Calculated properties

SnFe3 (P6_3/mmc, hexagonal), (0001) surface, 6.4 Å thick film | r2SCAN | E_vac − EF: 4.6 eV
AuCoSi2 (Pmn2_1, orthorhombic), (100) surface, 3.5 Å thick film | PBEsol | E_vac − EF: 4.8 eV